Task: estimate the rev-vdW-DF2 result for CH2OH on Al-terminated γ-TiAl(110).
Answer: minimum adsorbate–surface C–Al distance 2.05 Å, minimum adsorbate–surface O–Al distance 1.95 Å, C–H bond length in the adsorbate 1.10 Å, C–O bond length in the adsorbate 1.51 Å and O–H bond length in the adsorbate 0.98 Å

Task: estimate the rev-vdW-DF2//r2SCAN+rVV10 result for the reaction Ru(tmm)(CO)3 → C7H5O3Ru* + H* (by C-H scission; Ru(tmm)(CO)3 = tricarbonyl(trimethylenemethane)ruthenium) at a full inhibitor layer of butylphosphonic acid (bound by BuPO3H2 → PC4H10O3* + ½ H2; 5.4 per nm²), less one molecule per cell, on bare W(110) slab (1.48 nm² cell) (remark: not checked against measurements; the reference layer relaxed to a lower form).
Answer: energy change of reaction from isolated reactants to adsorbed products 1.57 eV